Computed values

In2Ga4P3As3 (space group P3m1) by DFT (r2SCAN) → me* 0.07 mₑ
Mg6ZnAl (space group Pm-3, #200) by DFT (r2SCAN) → calculated band-gap energy 0.0 eV
Li3Lu2ScSe6 (space group P-31m, #162) by TASK → me* 0.72 mₑ
Pt3Te4Se2 (space group R3, #146) by HSE06+D3(BJ) → calculated band-gap energy 0.0 eV
FrRb2Ag3As2 (space group R-3m, #166) by hybrid DFT (HSE06) → formation energy per atom -0.4 eV atom⁻¹
CuAl5 (space group C2/m, #12) by EAM (force field) → lowest zone-center optical phonon frequency (negative if imaginary) 119.5 cm⁻¹
Re4S4Te3Se (space group R3m), -0.5% biaxial strain in the (0001) plane by hybrid DFT (HSE06) → calculated band-gap energy 0.5 eV
monoclinic CaC2-III by AFQMC → atomization energy per atom 5.781 eV atom⁻¹
Lu3As2S (space group P-3m1, #164) by MACE-MPA-0 (machine-learned potential) (remark: without LO-TO splitting) → top zone-centre optical mode 243 cm⁻¹
In3Ga4PAs6 (space group Cm) by DFT (PBEsol) (remark: doubtful: the gap is so narrow that the bands may be crossed or inverted) → calculated smallest direct gap 0.060 eV
Mg4ZnO5 (space group Immm, #71) by PET-OMAD-S (machine-learned potential) (remark: without LO-TO splitting) → top zone-centre optical mode 597 cm⁻¹
TaPd6Al (space group P4/mmm) by EAM (force field) → K0 150 GPa